First-principles data

When a surface O atom (bonded to Si, and to Hf of the adsorbate; 0.3 Å below the adsorbate-free surface's top heavy atom) beside the adsorbed product of the step O-Hf(C5H5)(NMe2)2* + H2S → O-Hf(C5H5)(NMe2)(SH)* + HNMe2 (earlier: HfCp(NMe2)3 binds at O-H and loses NMe2 as HNMe2) on (101) surface of α-cristobalite SiO2 with a single-silanol density of 4.9 nm⁻² (adsorbed at an areal density of 0.61/nm²) is calculated with r²SCAN+rVV10 (remark: the product may have lower forms), the bond length d(O-Si) is 1.60 angstrom and the interatomic distance of the O-Hf bond (substrate to adsorbate) is 1.95 angstrom.
We ran r²SCAN+rVV10 on an O atom (bonded to 2 Si of the surface) of reacted RuO4 (split into O2Ru (on Si) and 2 × O (on Si)) on H–Si(100)(2×1) with one Si–H bond per dimer atom (adsorbed at an areal density of 0.85/nm²) (remark: other products may be lower) and found that its r(O_ads–Si_surf) is 1.66 angstrom and its z − z(top heavy atom of the adsorbate-free surface) is 0.1 angstrom.
We ran r²SCAN+rVV10 on a surface O atom (bonded to Si, and to Hf of the adsorbate; accepting an H bond from N; level with the adsorbate-free surface's top heavy atom) beside intact adsorbed HfCl4 on β-Si3N4(0001) with 6.0 OH and 6.0 NH per nm² (coverage 0.67 per nm²) (remark: the surface is metastable, as it has a lower form; a bond of the surface opens) and found that its bond length d(O-Si) is 1.63 angstrom, its interatomic distance of the O-Hf bond (substrate to adsorbate) is 1.96 angstrom and its H···A contact length of the accepted hydrogen bond (D = N) is 1.87 angstrom.